At the PBEsol level, Mo3Ir [Pm-3n] shows a mean density of states in a window of roughly ±0.4 eV centred on E_F of 1.077 states/eV per atom.

According to r2SCAN+rVV10, monoclinic NbSnS3Se [Pm, No. 6] has a mean density of states in a window of roughly ±0.4 eV centred on E_F of 0.329 states/eV per atom.